First-principles data

hybrid DFT (HSE06) predicts that Nd6Ti8O25 in P-1, No. 2 (remark: 4f levels left out) has a calculated band gap of 3.90 eV.
optB86b-vdW predicts that BiBr2F in Cmc21 has a calculated band gap of 1.78 eV.